DFT results

At the BLYP level, GeNb3V2 (#65) (remark: doubtful: it includes the strain energy of another functional's geometry) shows an energy of mixing from V5Ge and Nb5Ge in the Cmmm structure of 42.65 meV/atom.

According to BLYP, GeNbV4 (#65) (remark: doubtful: it includes the strain energy of another functional's geometry) has an energy of mixing from V5Ge and Nb5Ge in the Cmmm structure of 39.00 meV/atom.